Computed values

Calculations on periclase (MgO) with hybrid DFT (HSE06) yield a computed bandgap energy of 6.50 eV. When it is measured, the band gap is 7.7 eV (direct, optical).
With revTPSS, we obtain for MoRu4NbC6 [P-6m2] (+1.5% [0001] uniaxial strain) a computed bandgap energy of 0.00 eV.